Computed values

compound	symmetry	system	theory	remark	substitution energy [eV]
stannite Cu2ZnGeS4	I-42m	Re substituting for Zn, 1 in 5	PBEsol	-	3.45
Hf2NbTi2C5	R-3m	Ag substituting for Ti, 1 in 8	HSE06	doubtful: it includes the strain energy of another functional's geometry	8.41
ordered Sc₀.₂₅In₀.₂₅Al₀.₅N	Pmm2	lead substituting for aluminum (Pb_Al) (site 1 of 2), sublattice concentration 1/8	LDA	doubtful: it includes the strain energy of another functional's geometry	7.08
In₂MnZr₂S₆	C2/m	cadmium substituting for indium (Cd_In), sublattice concentration 1/6	r²SCAN+rVV10	not the ground state; doubtful: it includes the strain energy of another functional's geometry	0.63
Al₃P₂As	P2₁	tin substituting for phosphorus (Sn_P) (site 2 of 2), sublattice concentration 1/16	PBEsol	doubtful	2.72
Cu₃AsS₂Se₂	Fmm2	tungsten substituting for arsenic (W_As), sublattice concentration 1/4	LDA	doubtful: it includes the strain energy of another functional's geometry	-0.31
Ca₂Ag₅Zn₅	Pmmm	strontium substituting for calcium (Sr_Ca) (next to 10 Ag and 8 Zn), sublattice concentration 1/4	r²SCAN+rVV10	-	0.02
CaNi₃CuB	P6/mmm	cobalt substituting for copper (Co_Cu), sublattice concentration 1/6	HSE06	doubtful: it includes the strain energy of another functional's geometry	0.37
ordered Mg₀.₅Zn₁.₅Y	P-3m1	strontium substituting for yttrium (Sr_Y) (site 3 of 3), sublattice concentration 1/12	PBEsol	-	0.87
ScAlO3 perovskite	Pnma	Co substituting for Sc, 1 in 8	TM	doubtful: it includes the strain energy of another functional's geometry	7.54
In5AlP4Sb2	P3m1	As substituting for Sb (site 1 of 2), 1 in 6	PET-OMat-S+D3(BJ) (machine-learned potential)	-	-0.60
hexagonal BaFeO₃	-	lanthanum substituting for barium (La_Ba) (site 2 of 2), sublattice concentration 1/6	r²SCAN+rVV10	doubtful: it includes the strain energy of another functional's geometry	-2.04